Simulation summary

With MS2, we obtain for titanium orthosilicate (TiSiO$_{4}$) [I$\bar{4}$, #82] a calculated band gap of 4.56 eV. With HSE06@PBE, we obtain for yavapaiite-type BaGeP$_{2}$O$_{8}$ (-3% uniaxial strain along [100]) a calculated band gap of 6.44 eV. Measurements on BaTiO3 (Pm-3m) find a band gap of 3.41 eV (thermal gap from high-temperature equilibrium conductivity (above 600 C), conductivity minimum vs PO2). With DFT-HSE06, we obtain for cubic perovskite barium metatitanate a calculated band gap of 3.14 eV. When Sr2FeMoO6 (double perovskite, I4/m) at ambient pressure is measured, the saturation moment per atom is 0.3 μB (approximate, low temperature). Calculations on cubic strontium iron molybdenum oxide (at 2 GPa) with vdW-DF-cx yield a net moment of 0.40 μB/atom. Calculations on cubic cesium rubidium indium fluoride (Cs2RbInF6) [Fm-3m, #225] (-1.5% uniaxial strain along [111]) with DFT-PBEsol yield a lattice constant a of 9.428 Å, a density of 4.599 g/cm³, a mean distance to the nearest neighbour of 2.374 Å, a shortest distance from Rb to its first shell of neighbours of 2.632 Å, a longest distance from Rb to its first shell of neighbours of 2.632 Å and a mean transverse strain of 0.636 %. With GFN1-xTB (tight binding), we obtain for Si$_{2}$CGe [Cm, #8] (-2% biaxial strain in the (001) plane) a density of states within about 0.4 eV of the Fermi level of 0.091 states/eV per atom. Calculations on Lu$_{4}$Ti$_{3}$O$_{12}$ [R$\bar{3}$, #148] (-3% biaxial strain in the (0001) plane, other dimensions held) with DFT-r2SCAN yield a mean distance to the nearest neighbour of 1.950 Å, a shortest distance from Ti to its first shell of neighbours of 1.879 Å and a longest distance from Ti to its first shell of neighbours of 1.980 Å. With RPBE, we obtain for Co$_{3}$NiCu$_{2}$ [Cm, #8] (-2% uniaxial strain along [010]) a density of states within about 0.2 eV of the Fermi level of 0.976 states/eV per atom, a spin polarisation near the Fermi level of -68.11 % and a largest spin moment on one atom of 1.680 μB. With LAK, we obtain for CuPb$_{2}$Sn$_{2}$ [Ccc2, #37] (on the lattice of AuPb2Sn2) a calculated band gap of 0.00 eV. Calculations on ordered Ga$_{0.75}$Al$_{0.25}$N [P$\bar{4}$3m, #215] (-1% biaxial strain in the (001) plane) with PET-OMat-S (machine-learned potential) yield an energy relative to the unstrained cell of 1.991 meV/atom and a mean in-plane stress, positive in tension of -2.791 GPa. With WC, we obtain for ordered Sn$_{0.25}$Si$_{0.75}$O$_{2}$ [Fmm2, #42] (at 3 GPa) (remark: doubtful) a hole mass (harmonic mean over directions) of 1.892 m_e. With PBE+U, we obtain for Sr$_{4}$Ni$_{6}$TeO$_{16}$ [Fmm2, #42] a lattice constant a of 13.86 Å, a lattice constant b of 13.87 Å and a lattice constant c of 9.829 Å.